First-principles data

harmonic transition-state theory on optB88-vdW//rev-vdW-DF2 predicts that the reaction N2H4* → 2 NH2* on Ru(10-15) precovered with 2.2 tmm per nm² (1.35 nm² cell, tmm: trimethylenemethane) (remark: the same calculation in rev-vdW-DF2 missed its lab check on clean surfaces' barriers; the layer rearranges into a lower form than its reference; the layer has a lower arrangement that the search missed; counts from the reactant's rearranged layer; the search may have missed a lower arrangement of the layer) has a log10 of the forward rate constant in s⁻¹ (200 °C) of 9.1, a log10 of the forward rate constant in s⁻¹ (300 °C) of 9.9 and a log10 of the forward rate constant in s⁻¹ (400 °C) of 10.4.
harmonic transition-state theory on rev-vdW-DF2 gives CHNH* dissociation to HCN* + H* on the RuAl(110) surface exposing both Al and Ru (remark: this method missed its lab check on barriers) a log10 of the forward rate constant in s⁻¹ (200 °C) of 2.2, a log10 of the forward rate constant in s⁻¹ (300 °C) of 4.2, a log10 of the forward rate constant in s⁻¹ (400 °C) of 5.6 and a log10 of the backward rate constant in s⁻¹ (300 °C, per site at unit coverages) of -0.1.
harmonic transition-state theory on optB88-vdW//rev-vdW-DF2 predicts that the reaction Al(CH3CH(CH2)CH3)2(iPr-amd)* → Al(CH3CH(CH2)CH3)2* + iPr-amd* on Al-terminated NiAl(100) (iPr-amd: N,N'-diisopropylacetamidinate) (remark: the same calculation in rev-vdW-DF2 missed its lab check on barriers) has a log10 of the forward rate constant in s⁻¹ (200 °C) of 12.1, a log10 of the forward rate constant in s⁻¹ (300 °C) of 12.4, a log10 of the forward rate constant in s⁻¹ (400 °C) of 12.6, a log10 of the backward rate constant in s⁻¹ (300 °C, per site at unit coverages) of 1.9 and a log10 of the reaction probability per collision from the gas (300 °C) of 0.0.
harmonic transition-state theory on RPBE//rev-vdW-DF2 gives the bond-breaking step HCHO* → CH2* + O* on fluorine-precovered rhodium (111), 11.9 F nm⁻² (1.01 nm² cell) (remark: the barrier may be too high, as the path starts above the reactants' lowest state; the layer rearranges into a higher form than its reference, and a lower one may exist) a log10 of the forward rate constant in s⁻¹ (200 °C) of -25.9, a log10 of the forward rate constant in s⁻¹ (300 °C) of -19.3, a log10 of the forward rate constant in s⁻¹ (400 °C) of -14.6, a log10 of the backward rate constant in s⁻¹ (300 °C, per site at unit coverages) of -7.5 and a log10 of the reaction probability per collision from the gas (300 °C, if the layer doesn't block it) of -33.6.
harmonic transition-state theory on RPBE//rev-vdW-DF2 gives the reaction MoCp(CO)(NO)* → Mo(CO)(NO)* + (Cp)* on Mo(111) (remark: DFT didn't follow the whole path) a log10 of the forward rate constant in s⁻¹ (200 °C) of -1.8, a log10 of the forward rate constant in s⁻¹ (300 °C) of 0.8, a log10 of the forward rate constant in s⁻¹ (400 °C) of 2.7 and a log10 of the backward rate constant in s⁻¹ (300 °C, per site at unit coverages) of -0.3.
harmonic transition-state theory on rev-vdW-DF2 gives the reaction Nb(CH3)3Cl2* → Nb(CH2)(CH3)2Cl2* + H* on Si-terminated NbSi2(10-12) precovered with 6.5 CH3 per nm² (1.53 nm² cell) (remark: this method missed its lab check on clean surfaces' barriers; the surface itself rearranges; the barrier may be far too high, as the path may not begin at the reactant's lowest pose; the saddle has no imaginary mode on a rigid slab; the layer rearranges into a higher form than its reference, and a lower one may exist; may include a further rebuilding of the surface; may be too fast, as any rise to the separated fragments isn't counted) a log10 of the forward rate constant in s⁻¹ (200 °C) of -2.1, a log10 of the forward rate constant in s⁻¹ (300 °C) of -0.4 and a log10 of the forward rate constant in s⁻¹ (400 °C) of 0.8.
harmonic transition-state theory on optB88-vdW//rev-vdW-DF2 predicts that the reaction Zn(Me-amd)(C2H5)* → Zn(Me-amd)* + C2H5* on Ni(111) (Me-amd: N,N'-dimethylacetamidinate) (remark: the same calculation in rev-vdW-DF2 missed its lab check on barriers; only an estimate, as no saddle converged) has a log10 of the forward rate constant in s⁻¹ (200 °C) of 7.1, a log10 of the forward rate constant in s⁻¹ (300 °C) of 8.1, a log10 of the forward rate constant in s⁻¹ (400 °C) of 8.8, a log10 of the backward rate constant in s⁻¹ (300 °C, per site at unit coverages) of 8.8 and a log10 of the reaction probability per collision from the gas (300 °C) of 0.0.
harmonic transition-state theory on RPBE//rev-vdW-DF2 predicts that the reaction Si2Cl6* → 2 SiCl3* on Co/Si-terminated CoSi(100) precovered with 1.9 (EtCp) per nm² (1.56 nm² cell) (remark: the barrier may be far too high, as the top wasn't joined to the reactant; no saddle, as the path falls straight to the products; may be too fast, as any rise to the separated fragments isn't counted; the reactant is unbound in this method, so this means little) has a log10 of the forward rate constant in s⁻¹ (200 °C) of -4.9, a log10 of the forward rate constant in s⁻¹ (300 °C) of -2.0 and a log10 of the forward rate constant in s⁻¹ (400 °C) of 0.0.
harmonic transition-state theory on optB88-vdW//rev-vdW-DF2 predicts that the HfSi(210) surface reaction SiH2N(CH3)2* → SiHN(CH3)2* + H* (Si-terminated slab, cell edges b < c < a) (remark: the same calculation in rev-vdW-DF2 missed its lab check on barriers) has a log10 of the forward rate constant in s⁻¹ (200 °C) of 10.5, a log10 of the forward rate constant in s⁻¹ (300 °C) of 11.0, a log10 of the forward rate constant in s⁻¹ (400 °C) of 11.4 and a log10 of the backward rate constant in s⁻¹ (300 °C, per site at unit coverages) of 10.9.
harmonic transition-state theory on RPBE//rev-vdW-DF2 predicts that the elementary step PtO(cod)(ads) → Pt(cod)(ads) + O(ads) on Pt(111) (cod: 1,5-cyclooctadiene) has a log10 of the forward rate constant in s⁻¹ (200 °C) of 10.2, a log10 of the forward rate constant in s⁻¹ (300 °C) of 10.6, a log10 of the forward rate constant in s⁻¹ (400 °C) of 10.9 and a log10 of the backward rate constant in s⁻¹ (300 °C, per site at unit coverages) of 6.5.
harmonic transition-state theory on rev-vdW-DF2 predicts that the reaction H2* → 2 H* on Si-terminated IrSi(011) (axes b < a < c) precovered with 7.6 Si per nm² (1.57 nm² cell) (remark: this method missed its lab check on clean surfaces' barriers) has a log10 of the forward rate constant in s⁻¹ (200 °C) of 7.2, a log10 of the forward rate constant in s⁻¹ (300 °C) of 7.6, a log10 of the forward rate constant in s⁻¹ (400 °C) of 7.9, a log10 of the backward rate constant in s⁻¹ (300 °C, per site at unit coverages) of 3.0 and a log10 of the reaction probability per collision from the gas (300 °C) of -3.9.
harmonic transition-state theory on RPBE//rev-vdW-DF2 predicts that SiF4* → SiF3* + F* on Ru/Si-terminated RuSi(110) (CsCl-type) with 12.3 F per nm² already adsorbed (0.97 nm² cell) (remark: the surface itself rearranges; the layer rearranges into a lower form than its reference; an adsorbed state may be short-lived; the layer has a lower arrangement that the search missed; counts from the reactant's rearranged layer; may include a further rebuilding of the surface; the reactant is unbound in this method, so this means little) has a log10 of the forward rate constant in s⁻¹ (200 °C) of -17.4, a log10 of the forward rate constant in s⁻¹ (300 °C) of -12.3 and a log10 of the forward rate constant in s⁻¹ (400 °C) of -8.8.